Simulation summary

Within r2SCAN, an O atom (bonded to 1 In, 1 Ga and 1 Zn at 1.80 to 2.16 Å) in amorphous In-Ga-Zn-O (In:Ga:Zn = 1:4:1) (defect-free, melt-quenched sample 6) (remark: such values missed their lab check; a learned potential made the glass) is found to have a quadrupole coupling C_Q of ¹⁷O of 4.54 MHz and a field-gradient asymmetry η of 0.73.